{"compound": "SrCaCuP2", "space_group": "Cmc2_1, no. 36", "method": "PET-MAD-S 1.6 (machine-learned potential)", "bulk modulus [GPa]": 56}
{"compound": "MnWS2Se2", "space_group": "P-3m1", "method": "PBEsol+SOC", "net moment [μB/atom]": 0.48}
{"compound": "Ca2CdZnO2S2", "space_group": "P3m1, no. 156", "method": "rVV10", "hole mass (harmonic mean over directions) [m_e]": 0.582, "shear modulus (Hill average) [GPa]": 31.24, "Young's modulus (Hill average) [GPa]": 81.68, "elastic constant C11 [GPa]": 118.0, "elastic constant C12 [GPa]": 51.17}
{"compound": "Eu2GeN2O2", "space_group": "P-3m1, no. 164", "method": "SevenNet-0 (machine-learned potential)", "remark": "without LO-TO splitting", "top optical phonon [cm-1]": 811}
{"compound": "Sn5Pb3Si2", "space_group": "Imm2, no. 44", "system": "-4.5% biaxial strain in the (010) plane, other dimensions held", "method": "MVS", "density of states within about 0.2 eV of the Fermi level [states/eV per atom]": 0.069}
{"compound": "Ta3WAs4", "space_group": "Pm, no. 6", "method": "LDA", "calculated band gap [eV]": 0.00}
{"compound": "Fr2NaLiSe2", "space_group": "P-4m2", "system": "+3% uniaxial strain along [100], other dimensions held", "method": "HSE06", "mean distance to the nearest neighbour [Å]": 3.131, "shortest distance from Na to its first shell of neighbours [Å]": 2.851, "longest distance from Na to its first shell of neighbours [Å]": 2.901}
{"compound": "Nb4GaC2P", "space_group": "P-6m2, no. 187", "system": "at 1.5 GPa", "method": "AM05", "density of states within about 0.2 eV of the Fermi level [states/eV per atom]": 0.371}
{"compound": "LaSnO2Br", "space_group": "I4mm, no. 107", "method": "PBEsol", "hole mass (harmonic mean over directions) [m_e]": 1.198, "shear modulus (Hill average) [GPa]": 30.66, "Young's modulus (Hill average) [GPa]": 72.99, "elastic constant C11 [GPa]": 114.9, "elastic constant C12 [GPa]": 54.20}
{"compound": "Hf3Zr2N4", "space_group": "C2/m, no. 12", "system": "+1.2% biaxial strain in the (001) plane", "method": "PBEsol", "calculated band gap [eV]": 0.00}
{"compound": "K2Cd2STeSe", "space_group": "Cm", "system": "-0.75% biaxial strain in the (001) plane", "method": "HSE06", "longest distance from Se to its first shell of neighbours [Å]": 2.754, "strain normal to the (001) plane [%]": 0.663}
{"compound": "Rb2CaMgSb2", "space_group": "P-4m2", "method": "PET-OMat-S+D3(BJ) (machine-learned potential)", "lowest optical phonon at the zone centre (negative if imaginary) [cm⁻¹]": 59.25}
{"compound": "Ca2CO4", "space_group": "Pnma", "system": "on the lattice of Ca2SiO4", "method": "PBEsol", "calculated band gap [eV]": 3.27}
{"compound": "Ag2ZrSe3", "space_group": "Cmc21", "method": "PBEsol", "energy of formation [eV/atom]": -0.54}
{"compound": "InSeBr", "space_group": "P6_3mc, no. 186", "method": "LDA (VWN)", "calculated smallest direct gap [eV]": 1.443}
{"compound": "Hf2PdN", "space_group": "Cmcm", "system": "+3% uniaxial strain along [100], other dimensions held", "method": "HSE06", "density of states within about 0.2 eV of the Fermi level [states/eV per atom]": 0.498, "energy relative to the unstrained cell [meV/atom]": 12.48, "uniaxial stress, positive in tension [GPa]": 9.044}
{"compound": "Co4Ni3", "space_group": "Cm, no. 8", "method": "PBEsol", "density of states within about 0.2 eV of the Fermi level [states/eV per atom]": 1.066, "spin polarisation near the Fermi level [%]": -71.92, "largest spin moment on one atom [μB]": 1.650}
{"compound": "Ta3NbCo8Ga4", "space_group": "Pm-3m", "system": "no spin", "method": "MS-B86bl", "remark": "doubtful: it includes the strain energy of another functional's geometry", "energy relative to the ferromagnetic start [meV per Co atom]": 303.1}
{"compound": "tetragonal CaTiO3", "space_group": "I4/mcm, no. 140", "system": "-4.5% biaxial strain in the (001) plane", "lab value": "unstrained CaTiO3 (Pnma): band gap = 3.4 eV", "method": "mBJ", "calculated band gap [eV]": 3.32}
{"compound": "Li3CdIr4Rh4Al4", "space_group": "P-43m, no. 215", "method": "SevenNet-0 (machine-learned potential)", "volume [Å³/atom]": 13.7}
{"compound": "TlTiSe2", "space_group": "C2/c, no. 15", "method": "r2SCAN", "mean distance from the Tl site to its 8 nearest neighbours [Å]": 3.588}
{"compound": "Fe7Ga", "space_group": "I4/mmm, no. 139", "method": "rMS-RPBEl", "density of states within about 0.2 eV of the Fermi level [states/eV per atom]": 0.524, "spin polarisation near the Fermi level [%]": -3.50, "largest spin moment on one atom [μB]": 2.423}
{"compound": "TiRuAl2", "space_group": "F-43m, no. 216", "method": "GLLB-SC", "hole mass (harmonic mean over directions) [m_e]": 0.605}
{"compound": "BaPd2AsSb", "space_group": "I4/mmm, no. 139", "method": "r2SCAN", "volume [Å³/atom]": 23.1}